Simulation summary

PET-OMAD-S (machine-learned potential) gives a 2D sheet of MoS₂ (molybdenum sulfide) (uniaxially strained by +1% along a shortest lattice vector) a lowest zone-center optical phonon frequency (negative if imaginary) of 260.7 cm^-1. PBE predicts that PbCdSe2 [I4/mcm] has a lowest zone-center optical phonon frequency (negative if imaginary) of -43.30 cm^-1. PBEsol+D3 predicts that wurtzite AlN [P63mc] (+1.6% uniaxial strain along [0001], other dimensions held) has a lowest zone-center optical phonon frequency (negative if imaginary) of 233.6 cm^-1. Stillinger-Weber (force field) gives a 2D sheet of ordered W₀.₅Mo₀.₅Te₂ (biaxial in-plane strain ε = +1%) a lowest zone-center optical phonon frequency (negative if imaginary) of 87.60 cm^-1. PET-OMat-S (machine-learned potential) predicts that tetragonal ordered Ta₀.₅Nb₀.₅C [P4/mmm, No. 123] has a lowest zone-center optical phonon frequency (negative if imaginary) of 166.0 cm^-1. PET-OMat-S (machine-learned potential) predicts that tetragonal V-Fe-Co compound V₃Fe₃Co₂ [P4̄m2, No. 115] has a lowest zone-center optical phonon frequency (negative if imaginary) of 146.7 cm^-1. CHGNet 0.3.0 (machine-learned potential) gives cubic Laves phase ThRu₂ (+2% biaxial strain parallel to (001), zero out-of-plane strain) a lowest zone-center optical phonon frequency (negative if imaginary) of -82.12 cm^-1. vdW-DF-cx gives tetragonal Al-Cu compound AlCu [P4/mmm, No. 123] (+0.75% equibiaxial strain in (001)) a lowest zone-center optical phonon frequency (negative if imaginary) of 236.7 cm^-1.